Calculated properties

At the r2SCAN level, monoclinic Cu3 N3 Ti4 Zr2 in No. 15 shows an E_form of -1.1 eV/atom.
According to r2SCAN, orthorhombic Bi1 F5 Mg1 in No. 71 has an electric field gradient (EFG) Vzz at bismuth nuclei of -35.6 ×10²¹ V/m², an electric field gradient asymmetry η at the bismuth nucleus of 0.98, a Bi NQCC (absolute value) of 363 MHz, a highest nuclear quadrupole resonance frequency of bismuth of 55.4 MHz, an electric field gradient (EFG) Vzz at magnesium nuclei of -1.13 ×10²¹ V/m² and an electric field gradient asymmetry η at the magnesium nucleus of 0.99.
At the r2SCAN level, triclinic Ba3 O18 P4 V2 in No. 2 shows a shear modulus μ of 34.3 GPa, a tensile modulus of 86.0 GPa, a negative ratio of transverse to axial strain of 0.25, a crystal density of 4.03 g cm⁻³, a bulk modulus B of 55.9 GPa and an A^U of 0.57.
According to r2SCAN+U, monoclinic Cu1 Ge2 Nd2 O8 in No. 8 has a mean local plus induced spin moment per Cu atom of 1 μB.
According to r2SCAN, orthorhombic Ni10 Zr7 in No. 64 has an average Bader volume of Zr of 13.7 Å^3 and an average Bader volume of Ni of 16.1 Å^3.
According to r2SCAN, La2AgAl5 in Cmcm has an unscreened Drude plasma energy of 2.67 eV, a minimum unscreened ħω_p over polarizations of 1.78 eV, a position of the lowest plasmon resonance of 12.85 eV, a LSPR quality factor −ε′/ε″ (λ = 633 nm) of 0.16, a solar absorptance αs (opaque) of 38 % and a visible light transmittance of a 10 nm film of 19 %.
At the r2SCAN level, tetragonal Li1 Rh4 Sb4 Ta3 in No. 121 shows a mh* (ab plane) of 0.50 m₀ and a hole eff. mass (c direction) of 21 m₀.
At the r2SCAN+U level, monoclinic Cl6 K1 Rb2 U1 in No. 12 shows a cell volume per atom of 35 A^3/atom.